Calculated properties

[transition-state theory on HSE06-D3(BJ)//r²SCAN+rVV10] NH2-terminated α-cristobalite SiO2(101) (4.9 groups per nm²), reaction N-H* + SiH2(NEt2)2 → N-SiH2(NEt2)* + HNEt2 (first ligand exchange), computational cell spanning 1.63 nm^2 (remark: r2SCAN+rVV10 missed its lab check on barriers; the surface is metastable, as it has a lower form): log10 k for the surface reaction of the adsorbed reactant (k in s⁻¹, 100 °C) = -6.3, log10 k for the surface reaction of the adsorbed reactant (k in s⁻¹, 200 °C) = -2.4, log10 k for the surface reaction of the adsorbed reactant (k in s⁻¹, 300 °C) = 0.2, log10 k for the surface reaction of the adsorbed reactant (k in s⁻¹, 400 °C) = 2.0
[transition-state theory on rev-vdW-DF2//r²SCAN+rVV10] otherwise H-covered Ge(001) with a (2×1) reconstruction, reaction SnH2* → Sn* + H2(g) (elimination from an adsorbed fragment; the group's H leaves with one of its own H atoms) bridging neighbouring atoms of two dimers in one row (Ge and Ge), 2.56 nm² simulation cell (remark: not checked against measurements): log10 of the rate constant in s⁻¹ at 300 °C = 1.8, log10 of the rate constant in s⁻¹ at 400 °C = 3.5, log10 of the rate constant in s⁻¹ at 500 °C = 4.8